crystal  symmetry  system  functional  remark  result
VLiF4  No. 65  -  r²SCAN  -  maximum atom-resolved spin moment 1.874 μ_B
B5P2AsSb2  No. 44  Ge atom occupying a Sb lattice site (site 1 of 2), 1 in 10  rev-vdW-DF2  -  computed widest DOS gap near the Fermi level EF 0.488 eV; computed E_LUMO − E_HOMO 0.000 eV
NiZrSi  No. 129  Al atom occupying a Ni lattice site, 1 in 8  r2SCAN+rVV10  -  DOS near EF (about ±0.4 eV) 0.522 states/eV per atom
ZnRhRuTi(110) surface  No. 99  8.6 Å film  r²SCAN  -  surface energy σ 2.24 J/m2
Cu2NiSr  No. 166  -  r2SCAN+rVV10  -  DOS near EF (about ±0.2 eV) 0.466 states/eV per atom; Fermi velocity averaged over the Fermi surface 5.179 10⁵ m/s
CuAg5(010) surface  No. 8  8.5 Å film  HSE06  -  DOS near EF (about ±0.2 eV) 0.234 states/eV per atom
Rh2Pt  I4/mmm  -  MACE-MPA-0 (machine-learned potential)  -  average volume per atom 14.6 Å³/atom
Zn5AuNi6  No. 10  -  GGA-PBEsol  -  DOS near EF (about ±0.4 eV) 0.459 states/eV per atom
LaBrI2  -  Se atom occupying a Br lattice site in a sheet, 1 in 8  r²SCAN  -  M_tot per cell 1 μ_B; maximum atom-resolved spin moment 0.662 μ_B
Ca3MgF8  Immm  -  HSE06+BSE  doubtful: differences from other cells or methods may come from unequal k-meshes, smearings or other settings  lowest direct exciton binding energy 1.617 eV; photon energy of the first optically allowed exciton resonance 7.512 eV
Ca3N2 (tricalcium dinitride)  No. 164  (11-20) surface, 7.7 Å film  HSE06  -  EA 1.85 eV
TaMoB  Cmcm  (001) surface, 4.7 Å film  r2SCAN+rVV10+SOC  -  work function 4.12 eV
Rh2BaF12  No. 2  neutral Rh monovacancy, 30-atom cell  r2SCAN+D3(BJ)  doubtful: the result may have an error that comes from the set-up or the analysis  computed widest DOS gap near the Fermi level EF 0.631 eV
TiGeO4(001) surface  No. 14  9.8 Å film  r²SCAN  -  valence band maximum below the vacuum level 7.11 eV
CsCl-type RhIn  Pm-3m  Ni substituting for Rh, 12.5% Ni  r²SCAN  -  lattice constant a 3.196 Å; average distance from the dopant site to its 8 nearest neighbors 2.745 Å; relative change in volume per atom -0.743 %
Zr2ScMgC  No. 123  N atom occupying a C lattice site, 1 in 6  BEEF-vdW  -  DOS near EF (about ±0.4 eV) 0.677 states/eV per atom
Co2Np  No. 227  neutral Co monovacancy, 24-atom cell  PBEsol+SOC  doubtful  DOS near EF (about ±0.4 eV) 2.150 states/eV per atom; M_tot per cell 8.38 μ_B; maximum atom-resolved spin moment 1.776 μ_B; max. abs. orbital moment on a single atom 1.375 μ_B
La2Ni3Si2  C2/m  (110) surface, 10.4 Å film  HISS+SOC  -  computed Eg 0.00 eV
ZnSiO3 (zinc metasilicate)  No. 72  Sn atom occupying a Si lattice site, 1 in 8  r2SCAN+rVV10  doubtful: the cell isn't fully relaxed  substitutional energy 4.92 eV
Cr (elemental chromium)  No. 229  substitutional Sb dopant, 1 in 32  MS-B86bl  -  substitutional energy 1.06 eV
Sn3Ge5  Cm  Al substituting for Sn (site 3 of 3), 1 in 12  GGA-PBEsol  -  substitutional energy 0.05 eV
rock-salt indium mononitride  No. 225  Pd atom occupying an In lattice site, 25% Pd  PBEsol+DMFT  -  maximum dynamically screened moment of a d shell in the paramagnetic state 0.072 μ_B; maximum instantaneous local moment of a d shell 1.005 μ_B
RbCrVCl6  P312  -  r2SCAN+rVV10  -  maximum atom-resolved spin moment 2.966 μ_B
VO  R-3m  (11-20) surface, 9.2 Å film  r²SCAN  doubtful  work function 3.44 eV
Al6Cu2RuW  No. 38  -  PET-OMAD-S (machine-learned potential)  -  lowest q = 0 optical phonon frequency ν_opt (minus sign if imaginary) 57.22 1/cm
SrMg2Bi2  P-1  Na substituting for Sr, 1 in 5  r2SCAN+SOC  doubtful: it includes the strain energy of another functional's geometry  substitutional energy 1.36 eV
body-centered tetragonal indium metal  -  substitutional Li dopant, 1 in 32  GGA-PBEsol  doubtful: the k-mesh, or the interpolation on it, may be too coarse  lattice constant a 3.177 Å; c-axis lattice parameter 4.999 Å
La2AgCu  P4/mmm  (110) surface, 13.1 Å film  WC  -  DOS near EF (about ±0.2 eV) 1.128 states/eV per atom
scheelite SrWO4  I41/a  -  r²SCAN  -  computed widest DOS gap near the Fermi level EF 4.967 eV; computed E_LUMO − E_HOMO 4.967 eV
AuPtCa2  No. 123  -  BEEF-vdW  -  DOS near EF (about ±0.4 eV) 0.438 states/eV per atom
Pt3S2Se2Te2  No. 8  neutral Se monovacancy (site 2 of 2), 36-atom cell, from the pure elements  rVV10  doubtful: it relaxed to a cell whose proportions differ from the given one's by over 8%  defect formation energy 1.62 eV
CuS2 (copper disulphide)  No. 166  neutral Cu antisite on the S site, 24-atom cell  r²SCAN  -  DOS near EF (about ±0.4 eV) 0.392 states/eV per atom